HSE gives N on O's site next to N on O's site in rutile SnO2 (P42/mnm) (charge 0, spin 1, about C2h symmetry, nucleus: Sn with 6 O at 2.04 to 2.07 Å, 4.71 Å from the atom with the most spin, mean of 2 alike) (remark: the isotropic part lacks core polarization) an isotropic component of the tin-119 hyperfine tensor of 11.6 MHz and an A_dip(¹¹⁹Sn) (A∥ = A_iso + 2A_dip) of 0.28 MHz.